Calculated properties

At the r2SCAN with half a core hole level, an O atom (neighbours Ga at 1.83 Å (which has 4 O), Ga at 1.85 Å (4 O), In at 2.09 Å (6 O); 3.5 Å from the defect) at an O vacancy (charge +2; the missing O was bonded to 1 In and 2 Ga; nearest metals In at 2.4 Å, Ga at 2.5 Å, Ga at 2.6 Å, Ga at 2.8 Å and Ga at 3.2 Å) in a-In-Ga-O (cation ratio In:Ga = 1:2) (broadening = 1 eV, energy calibrated to expt. ZnO peak) (remark: not checked against measurements; a learned potential made the glass; includes a lasting rearrangement of the glass) shows an oxygen K-edge photoabsorption cross section at peak 1 of 3 of 0.91 Mb, an O K-edge XANES peak height (absolute cross section, 2nd of 3 peaks) of 1.40 Mb and an O K-edge XAS peak height (absolute cross section, 3rd of 3 peaks) of 0.47 Mb.
At the hybrid DFT (HSE06) level, H in an interstitial position (H_i) in 2H-WS2 (space group P6_3/mmc) (μ_tot(q = +1) = 0 μB, μ_tot(q = 0) = 1 μB, q = +1 in a metastable atomic configuration) (remark: one vibration describes it poorly; from an extrapolated curve; such values missed their lab check) shows a Huang–Rhys factor on the q = 0 potential energy surface, starting from the q = +1 structure of 12.
According to r2SCAN-D4/SMD//B3LYP-D4 with no outer waters, the aqueous conversion of [Sr(C6H6O7)(H2O)6] (dodecahedral, singlet, ligand bound by 2 carboxyl O, protonated at alcohol O and carboxyl O) to [Sr(C6H6O7)(H2O)7] (dodecahedral, singlet, ligand bound by 1 carboxyl O, protonated at alcohol O and carboxyl O) (balanced by liquid water; ligand, in any protonation state: citrate) (remark: not checked against measurements) has a ΔG°(25 °C) of 4.6 kJ mol⁻¹.
According to rev-vdW-DF2//r2SCAN+rVV10, the ligand transfer F* + TiCl4 → Cl* + TiFCl3, which hands Cl to a top Ga atom (originally bonded to 3 F and 2 O) on fluorinated beta-Ga2O3(010), 11.6 F/nm² (A = 1.37 nm² per surface cell) (remark: not checked against measurements; the surface is metastable, as it has a lower form) has a lowest bound-state energy found, referenced to the separated reactants of -1.60 eV and a reaction energy from the most strongly bound state found to the separated products of 1.00 eV.
At the r2SCAN on r2SCAN+rVV10 geometries level, a C atom (in C11H10Co2O5; bonded to H, C and Co, and to Pt of the surface) of the adsorbed product of the step CCTBA → CO* + C11H10Co2O5* (CCTBA dissociates at its Co-C bond) on adsorbate-free Pt (111) facet (coverage = 0.94/nm2) (remark: the program warned about the relaxation's electronic state; the product may have lower forms) shows a ground-state q_Bader(C) of -0.29 e, a Bader charge of C with the core hole (hole charge included) of -1.19 e and an adsorbate's uptake of Bader electrons in response to core ionisation (overstates the charge transfer) of 1.03.
According to rev-vdW-DF2, CH3CH(CH3)OH* on Ru(0001) at an acac precoverage of 2.5 nm⁻² (1.59 nm² cell, acac: acetylacetonate) (remark: this method missed its lab check on clean surfaces) has an energy of adsorption (negative = exothermic) of -0.87 eV.
At the BEEF-vdW on rescaled rev-vdW-DF2 geometries level, a single Zn-for-Ni substitution 4.3 Å under the terminating Al plane of NiAl(100) (remark: the same calculation in rev-vdW-DF2 missed its lab check on pure metals; the clean slab may be magnetic) shows a substitution energy of Zn for Ni relative to solid Zn and ferromagnetic bulk Ni of 1.61 eV.
According to DFT (PBEsol), a Re substitutional on Si (Re_Si) in 3C-SiC (space group F-43m) (net charge: +1, number of unpaired electrons: 2) has a diagonal element of the isotropic on-site force-constant matrix of Re of 27.6 eV/Å².